DFT results

reaction Ti(N(CH3)2)3Cp(g) + 2 SiH3N(CH3)2(g) → TiSi2(s) + CpH(g) + 3 HN(CH3)2(g) + 2 CH3NCH2(g) + 2 H2(g) by r²SCAN+rVV10//rev-vdW-DF2 (remark: this method missed its lab check, putting depositions too far uphill) -> E_elec(products) − E_elec(reactants) 3.67 eV, ΔG_rxn (200 °C, each gas at 1 bar) 0.21 eV, ΔG_rxn (300 °C, each gas at 1 bar) -0.48 eV, ΔG_rxn (400 °C, each gas at 1 bar) -1.16 eV
MoP (P-6m2), suspended (11-20)-oriented film, 1.13 nm in thickness,, 7 layers of atoms, upper face decorated with ordered hydrogen adatoms (5.6 nm⁻²), J ∥ [1-100], T = 300 K by r²SCAN (remark: not checked against measurements; magnetic here, unlike the bulk, perhaps spuriously; functionals differ widely on its moments) -> ballistic conductance per unit width 3.65 G₀/nm, specific ballistic conductance Gb/A 0.250 ×10¹⁵ S/m², ratio of ballistic conductance per cross-sectional area to that of the bulk 0.421, CRTA conductivity divided by the bulk value at identical τ 0.199, majority-spin fraction of the ballistic conductance 51 %, ballistic conductance ratio G/G_clean (same crystallographic direction) 0.840
β-Ga2O3 (C2/m), Al on Ga's site next to Fe on Ga's site, charge 0, spin 5/2, on the Ga site with 6 O at a mean 2.00 Å and the Ga site with 6 O at a mean 2.00 Å, about C1 symmetry, nucleus: O with 2 Ga at 1.83 Å and 1 Fe at 1.96 Å, 1.96 Å from the atom with the most spin by DD-PBE0 on HSE06 geometries -> ¹⁷O Fermi contact term -15.7 MHz, anisotropic ¹⁷O hyperfine coupling constant b (A∥ = a + 2b) -1.96 MHz, eQV_zz/h at the ¹⁷O nucleus 5.82 MHz, Voronoi spin population of the atom 0.109 electrons
a-Al2O3-coated a-InGaZnO4, added O atom (bonded to 2 Al at 1.75 to 1.85 Å and 1 In at 2.16 Å; 1.8 Å into the amorphous Al2O3 from the interface) at interstitial O (charge -2; 1.8 Å into the amorphous Al2O3 from the interface) in a stack by HSE06 (remark: one small model of the interface; includes a wider rearrangement of the stack; atoms move off their sites) -> IAO-derived net atomic charge q(O) in the ground state -0.89 e
BN (F-43m), C on B's site next to interstitial H, charge -2, C1 but nearly Cs symmetry, local vibrational mode: the highest of 3, mainly a stretch of C-H by PBEsol at r²SCAN's lattice -> harmonic wavenumber ν̃ 3332 cm-1
antipolar orthorhombic (Pbca) ZrO2 with La on 6.25% of the cation sites and Mo on 3.12% of the cation sites, stress-free, one quasi-random Zr29La2MoO64 cell by r²SCAN+rVV10 -> effective CN of O 3.3, d_mean(O), bond length 2.144 Å
hydrolytic Si–Cl bond cleavage by aqueous acid (H3O⁺) in the Si(SiH3)3–Cl cluster model of halogen-etched Si, +1 explicit H2O, [etchant] = 1 M, direct attack, no adduct formed by PBE0-D3(BJ)/SMD//B3LYP-D4 (remark: this method missed its lab check; with so few waters the separated reactants lie too high, so the etchant seems too reactive) -> relative Gibbs energy of the pre-reactive complex (25 °C, separated reactants as zero) 30.8 kJ mol⁻¹
polar o-phase (Pca21) ZrO2 (101) film with 8 layers of metal ions and vacuum on both sides, polar axis c, 1 O²⁻ added on the positive face and 1 O²⁻ removed from the negative face per 37 Å² cell by one-shot HSE06 on r²SCAN+rVV10 orbitals and geometries (remark: not checked against measurements; includes the effect of the field from its faces' net charge; the bare film is only metastable) -> energy change relative to the bare film per pair of surface charges added (negative = favorable) -0.361 eV